Compound & Symmetry & Case & Theory & Remark & Result \\
\hline
In6GaSn2 & C2/m & - & PBEsol & without LO-TO splitting & highest zone-center phonon frequency 129 cm-1 \\
La6Bi2AsTe3 & P-1 & Ge substituting for Bi, 1 in 6 & PET-OMAD-S (machine-learned potential) & - & substitution energy 0.0 eV \\
TaIrRhZn & I-4m2 & neutral Ta-on-Zn antisite, 32-atom supercell, referenced to the pure elements & r²SCAN & - & formation energy 1.0 eV \\
NbWMo$_{2}$Te$_{8}$ & P-6m2 & substitutional I on the Te site (site 4 of 4), 1 of 32 replaced & WC & doubtful: the cells may differ in a second way, such as a distortion that only some of them made, so their differences needn't come from the stated change & density of states within about 0.4 eV of the Fermi level 0.337 states/eV per atom \\
Ta3NbS8 & Imm2 & - & r2SCAN+D3(BJ) & - & density of states within about 0.4 eV of the Fermi level 0.607 states/eV per atom; energy of mixing from TaS2 and NbS2 in the P63/mmc structure -1.969 meV/atom \\
Ta$_{2}$Te$_{3}$ & C2/m & - & r2SCAN+D3(BJ)-ATM & - & density of states within about 0.2 eV of the Fermi level 0.336 states/eV per atom \\
HfZrVN$_{3}$ & Imm2 & (010)-oriented surface, 8.9 Å thick & HSE06 & - & density of states within about 0.2 eV of the Fermi level 0.115 states/eV per atom; largest spin moment on one atom 2.150 μB \\
VNiSi & Pnma & (010) surface, 5.3 Å film & PBEsol & doubtful & net magnetic moment 0.2 μB/atom \\
Hf$_{2}$ZrTiSe$_{8}$ & C2/m & - & HSE06+D3 & - & mean spacing of the layers 6.276 Å \\
FrPbBi & Imm2 & (010) surface, 7.2 Å film & HSE06 & - & electron affinity 2.2 eV \\
Co2PtNi2 & R-3m & (10-11) surface, 6.7 Å film & LDA & - & density of states within about 0.2 eV of the Fermi level 1.485 states/eV per atom; spin polarisation near the Fermi level -71.64 %; largest spin moment on one atom 1.933 μB \\
Ta2Si & Pnma & (100) surface, 16.8 Å film & r2SCAN+SOC & - & work function 3.7 eV \\
Ba8Mg & I4/mmm & (110) surface, 10.1 Å film & BEEF-vdW & - & density of states within about 0.2 eV of the Fermi level 1.939 states/eV per atom \\
Nb₂MoCN₂ & P3m1, No. 156 & neutral V_Mo, 24-atom cell & r²SCAN & - & density of states within about 0.4 eV of the Fermi level 0.365 states/eV per atom \\
Hf$_{2}$RhAu$_{3}$ & P4mm & (110)-oriented surface, 7.4 Å thick & HSE06 & - & density of states within about 0.2 eV of the Fermi level 0.451 states/eV per atom \\
LaCo2 & P6/mmm & (11-20) surface, 5.8 Å film & PBEsol & - & surface energy 1.7 J/m2 \\